Computed values

formula  space group  functional  remark  isotropic aggregate VS [km/s]  Debye temperature from elastic wave velocities [K]
Ba4Cd2As3P  Cm  PET-OMat-S (machine-learned potential)  -  1.671  173.7
Hf6CN  P312  GGA-PBEsol  -  2.464  316.2
Mg4Sc6HfZr  I4/mmm  r²SCAN  -  3.096  356.7
tetragonal NiPdPt3Fe5  P4mm, no. 99  GGA-PBEsol  -  2.860  405.2
monoclinic Sn3In2AlIr4  P2/m, no. 10  PET-OMat-S (machine-learned potential)  -  2.048  254.9
monoclinic Hg2Ca3AsP3  Cm, no. 8  PET-OMAD-S (machine-learned potential)  -  2.279  270.1
orthorhombic Cu4Co2Al3Ti  Amm2, no. 38  MACE-MPA-0 (machine-learned potential)  -  3.160  452.9
monoclinic AuAg3Pd4V4  C2, no. 5  PET-OMat-S (machine-learned potential)  -  2.407  323.6
rhombohedral Al9Ni4Co2  R3, no. 146  MEAM (force field)  -  3.466  478.5
orthorhombic ordered Zr2PtPdAl0.5Ga1.5  Imm2, no. 44  PET-OMAD-S (machine-learned potential)  -  2.120  277.1
rhombohedral Al2In4P3Sb2As  R3, no. 146  PET-OMAD-S (machine-learned potential)  -  2.291  255.0
CsRbRuCl4Br2  I-4m2  MACE-MPA-0 (machine-learned potential)  -  1.113  114.8
tetragonal PdPtCo2  P4/mmm, no. 123  GGA-PBEsol  -  2.913  413.1
orthorhombic InPt4NiFe2  Fmmm, no. 69  MACE-MPA-0 (machine-learned potential)  -  2.124  288.4
triclinic Cu4Ag4PtRu5  P-1, no. 2  SevenNet-l3i5 (machine-learned potential)  -  1.874  255.7
triclinic Au2SrSiTe3Se  P1, no. 1  GGA-PBEsol  doubtful: two programs disagree under PBEsol  1.095  119.1
rhombohedral ordered ZnSi0.25Ge0.75O3  R3, no. 146  rigid-ion Morse (force field)  -  4.279  676.3
Ta4Ti3VFe4  P2/m  PET-OMat-S (machine-learned potential)  -  2.664  362.7
Sr2HfS4  Pbam  GGA-PBEsol  -  2.566  294.4
Sr2Sc2Ag2TeSe5  Cm  PET-OMat-S+D3(BJ) (machine-learned potential)  -  2.173  250.0
monoclinic InYBi2O6  Pc, no. 7  MACE-MPA-0 (machine-learned potential)  -  2.242  300.3
monoclinic ordered Sn0.25Ge0.75S0.5Te0.125Se0.375  Cm, no. 8  PET-OMat-S (machine-learned potential)  -  1.917  219.1
orthorhombic ordered Ba0.75Sr0.25Se0.25Te0.75  Amm2, no. 38  GGA-PBEsol  -  1.954  191.0
CsRbSnBr6  F-43m  MACE-MPA-0+D3(BJ) (machine-learned potential)  -  1.250  126.7